Simulation summary

compound, case, functional, remark, result
zero-bias (short-circuit) wurtzite AlN(0001) capacitor with two IrO2-terminated SrIrO3(001) contacts, "8 cation planes thick, cubic perovskite SrIrO3 strained to fit the film, single domain", LDA on r²SCAN+rVV10 geometries, the same calculation in r2SCAN+rVV10 missed its lab check; an electrode reconstructed; an interface reacted; includes any change in the interface's bonding, change in the electron barrier on polarization switching (pointing away from the electrode minus toward it) 0.46 eV
short-circuited V(110)/Pca2_1-HfO2(001)/V(110) heterostructure, "t = 8 cation planes, V (bcc) strained to film, abrupt, single-domain, P relative to Fm-3m fluorite", RPBE on r²SCAN+rVV10 geometries, the same calculation in r2SCAN+rVV10 missed its lab check; includes any change in the interface's bonding, change in the electron barrier on polarization switching (pointing away from the electrode minus toward it) 0.31 eV
short-circuited Ru(0001)/Pca2_1-Hf0.5Zr0.5O2(111)/Ru(0001) heterostructure, "6 cation planes thick, ordered alloy, hcp Ru strained to fit the film, abrupt single-domain model, polarization counted from cubic fluorite, with La in place of all the outermost cations and 1/2 O removed for each outermost cation at its top interface, at the bottom electrode", LDA on r²SCAN+rVV10 geometries, the same calculation in r2SCAN+rVV10 missed its lab check; includes any change in the interface's bonding, change in the electron barrier on polarization switching (pointing away from the electrode minus toward it) -0.19 eV
short-circuited Mo(110)/Pca2_1-ZrO2(001)/Mo(110) heterostructure, "t = 8 cation planes, Mo (bcc) strained to film, abrupt, single-domain, P relative to Fm-3m fluorite", PBEsol with a finer k-mesh on r²SCAN+rVV10 geometries, the same calculation in r2SCAN+rVV10 missed its lab check; includes any change in the interface's bonding, change in the electron barrier on polarization switching (pointing away from the electrode minus toward it) 0.17 eV
(001)-oriented polar orthorhombic Hf0.5Zr0.5O2 (space group Pca2_1) between short-circuited titanium-terminated TiN(111) electrodes, "8 cation planes thick, ordered alloy, rock-salt TiN strained to fit the film, abrupt single-domain model, polarization counted from cubic fluorite, with 1/2 F added for each outermost cation at its top interface, at the top electrode", TASK on r²SCAN+rVV10 geometries, the same calculation in r2SCAN+rVV10 missed its lab check; sensitive to spin; includes any change in the interface's bonding, change in the electron barrier on polarization switching (pointing away from the electrode minus toward it) -0.23 eV
short-circuited W(110)/Pca2_1-Hf0.5Zr0.5O2(001)/W(110) heterostructure, "8 cation planes thick, ordered alloy, bcc W strained to fit the film, abrupt single-domain model, polarization counted from cubic fluorite, with 1/2 O added and 1/2 H added for each outermost cation at its top interface, at the bottom electrode", TASK on r²SCAN+rVV10 geometries, the same calculation in r2SCAN+rVV10 missed its lab check; includes any change in the interface's bonding, change in the electron barrier on polarization switching (pointing away from the electrode minus toward it) -0.38 eV
TiN(001)/P4mm-BaTiO3(001)/TiN(001) capacitor under short-circuit boundary conditions, "16 cation planes thick, ending in TiO2 below and BaO above, rock-salt TiN strained to fit the film, abrupt single-domain model, at the bottom electrode", LDA on r²SCAN+rVV10 geometries, "the same calculation in r2SCAN+rVV10 missed its lab check; the electrode is strained by up to 6.1%; carriers spilled into the film in r2SCAN+rVV10, so barriers and fields reflect a pinned band edge, not the interface; rough, as the potential in the film isn't linear; includes any change in the interface's bonding", change in the electron barrier on polarization switching (pointing away from the electrode minus toward it) 0.04 eV
(111)-oriented polar orthorhombic HfO2 (space group Pca2_1) between short-circuited tungsten-terminated WN(0001) electrodes, "6 cation layers thick, NiAs-type WN strained to match the film, abrupt interfaces, single domain, polarization referenced to cubic fluorite", RPBE on r²SCAN+rVV10 geometries, the same calculation in r2SCAN+rVV10 missed its lab check; the electrode is strained by up to 5.0%; includes any change in the interface's bonding, change in the electron barrier on polarization switching (pointing away from the electrode minus toward it) -0.67 eV
tetragonal (P4mm) BaTiO3(001) sandwiched between RuO2-terminated SrRuO3(001) electrodes under short-circuit conditions, "17 cation planes thick, ending in BaO, cubic perovskite SrRuO3 strained to fit the film, abrupt single-domain model, with Pb in place of all the outermost cations at its top interface, at the top electrode", RPBE on r²SCAN+rVV10 geometries, "the same calculation in r2SCAN+rVV10 missed its lab check; sensitive to spin; a band edge may be pinned at the Fermi level; a band edge is near the Fermi level in r2SCAN+rVV10, so carriers may spill into the film; includes any change in the interface's bonding", change in the electron barrier on polarization switching (pointing away from the electrode minus toward it) 0.55 eV
ferroelectric orthorhombic (Pca2_1) HfO2(111) sandwiched between short-circuited Cu(111) electrodes, "thickness 6 cation planes, fcc-Cu strained in plane to the ferroelectric, atomically sharp interfaces, monodomain, polarization with respect to the cubic fluorite phase", r²SCAN+rVV10, this method missed its lab check; the electrode is strained by up to 6.2%; an electrode reconstructed; includes any change in the interface's bonding, "change in the electron barrier on polarization switching (pointing away from the electrode minus toward it) 0.15 eV; change in the electron barrier on polarization switching (pointing away from the electrode minus toward it, scaled to a thick film) 0.17 eV; effective screening length 0.023 Å"
a shorted capacitor of wurtzite Al0.67Sc0.33N (0001) between Pt(111) electrodes, "8 cation planes thick, ordered alloy with zigzag chains of the rarer cation, fcc Pt strained to fit the film, abrupt single-domain model, with 1/3 H added for each outermost cation at its top interface, at the top electrode", PBEsol on r²SCAN+rVV10 geometries, the same calculation in r2SCAN+rVV10 missed its lab check; includes any change in the interface's bonding, change in the electron barrier on polarization switching (pointing away from the electrode minus toward it) -0.11 eV
(001)-oriented polar orthorhombic HfO2 (space group Pca2_1) between short-circuited tantalum-terminated TaN(111) electrodes, "monodomain film of 8 cation layers, rocksalt TaN electrodes strained to the film lattice, sharp interfaces, P relative to cubic fluorite", PBEsol on r²SCAN+rVV10 geometries, the same calculation in r2SCAN+rVV10 missed its lab check; an electrode reconstructed; includes any change in the interface's bonding, change in the electron barrier on polarization switching (pointing away from the electrode minus toward it) -0.61 eV
shorted MIM capacitor with a wurtzite AlN(0001) dielectric and Al(111) electrodes, "8-cation-plane slab, fcc Al epitaxially strained to the slab, atomically abrupt contacts, no domain walls", TASK on r²SCAN+rVV10 geometries, the same calculation in r2SCAN+rVV10 missed its lab check; an electrode reconstructed; includes any change in the interface's bonding, change in the electron barrier on polarization switching (pointing away from the electrode minus toward it) -0.15 eV
tetragonal (P4mm) PbZr0.5Ti0.5O3(001) sandwiched between SrO-terminated SrNbO3(001) electrodes under short-circuit conditions, "17 cation planes thick, ending in (Zr,Ti)O2, ordered alloy, cubic perovskite SrNbO3 strained to fit the film, abrupt single-domain model", RPBE on r²SCAN+rVV10 geometries, "the same calculation in r2SCAN+rVV10 missed its lab check; sensitive to the k-mesh; carriers spilled into the film in r2SCAN+rVV10, so barriers and fields reflect a pinned band edge, not the interface; includes any change in the interface's bonding", change in the electron barrier on polarization switching (pointing away from the electrode minus toward it) 0.80 eV
"capacitor at V = 0 (film: wurtzite Al0.67Sc0.33N (0001), both electrodes: TiN (111) with Ti termination)", "10-cation-layer film, minority cations ordered in zigzag chains, NaCl-type TiN electrodes strained to the film's lattice, monodomain, sharp interfaces", PBEsol with a finer k-mesh on r²SCAN+rVV10 geometries, the same calculation in r2SCAN+rVV10 missed its lab check; the electrode is strained by up to 5.6%; includes any change in the interface's bonding, change in the electron barrier on polarization switching (pointing away from the electrode minus toward it) -0.99 eV
a shorted capacitor of polar (Pca21) ZrO2 (001) between Cu(111) electrodes, "8 cation planes thick, fcc Cu strained to fit the film, abrupt single-domain model, polarization counted from cubic fluorite", RPBE on r²SCAN+rVV10 geometries, the same calculation in r2SCAN+rVV10 missed its lab check; includes any change in the interface's bonding, change in the electron barrier on polarization switching (pointing away from the electrode minus toward it) -0.30 eV